DFT results

amorphous In-Ga-O with In:Ga = 1:2, 108 O atoms, defect-free, quenched sample 5 by HSE06 on r2SCAN geometries (remark: such values missed their lab check; a learned potential made the glass) => mean size of the quadrupole coupling C_Q of ¹⁷O (over all) 4.57 MHz, mean size of the quadrupole coupling C_Q of ¹⁷O (over the 82 bonded to 3 metals) 5.10 MHz, mean size of the quadrupole coupling C_Q of ¹⁷O (over the 25 bonded to 4 metals) 2.76 MHz
amorphous In-Ga-Zn oxide (In:Ga:Zn = 3:1:1), 98 O atoms, defect-free, quenched sample 5 by r2SCAN (remark: such values missed their lab check; a learned potential made the glass) => mean size of the quadrupole coupling C_Q of ¹⁷O (over all) 3.45 MHz, mean size of the quadrupole coupling C_Q of ¹⁷O (over the 47 bonded to 3 metals) 4.72 MHz, mean size of the quadrupole coupling C_Q of ¹⁷O (over the 51 bonded to 4 metals) 2.29 MHz
amorphous Ga-Zn-O with Ga:Zn = 1:1, 90 O atoms, defect-free, quenched sample 8 by r2SCAN (remark: such values missed their lab check; a learned potential made the glass) => mean size of the quadrupole coupling C_Q of ¹⁷O (over all) 4.20 MHz, mean size of the quadrupole coupling C_Q of ¹⁷O (over the 53 bonded to 3 metals) 4.98 MHz, mean size of the quadrupole coupling C_Q of ¹⁷O (over the 35 bonded to 4 metals) 2.93 MHz
In-Ga-Zn oxide (amorphous, 1:3:2 metal atomic ratio), 96 O atoms, defect-free, quenched sample 6 by HSE06 on r2SCAN geometries (remark: such values missed their lab check; a learned potential made the glass) => mean size of the quadrupole coupling C_Q of ¹⁷O (over all) 4.30 MHz, mean size of the quadrupole coupling C_Q of ¹⁷O (over the 59 bonded to 3 metals) 5.10 MHz, mean size of the quadrupole coupling C_Q of ¹⁷O (over the 37 bonded to 4 metals) 3.03 MHz
amorphous In-Ga-Zn oxide (In:Ga:Zn = 1:2:1), 99 O atoms, defect-free, quenched sample 7 by r2SCAN (remark: such values missed their lab check; a learned potential made the glass) => mean size of the quadrupole coupling C_Q of ¹⁷O (over all) 4.07 MHz, mean size of the quadrupole coupling C_Q of ¹⁷O (over the 58 bonded to 3 metals) 5.13 MHz, mean size of the quadrupole coupling C_Q of ¹⁷O (over the 40 bonded to 4 metals) 2.59 MHz
amorphous Ga-Zn oxide (Ga:Zn = 1:5), 78 O atoms, defect-free, quenched sample 7 by r2SCAN (remark: such values missed their lab check; a learned potential made the glass) => mean size of the quadrupole coupling C_Q of ¹⁷O (over all) 3.06 MHz, mean size of the quadrupole coupling C_Q of ¹⁷O (over the 23 bonded to 3 metals) 4.31 MHz, mean size of the quadrupole coupling C_Q of ¹⁷O (over the 52 bonded to 4 metals) 2.53 MHz, mean size of the quadrupole coupling C_Q of ¹⁷O (over the 3 bonded to 5 metals) 2.62 MHz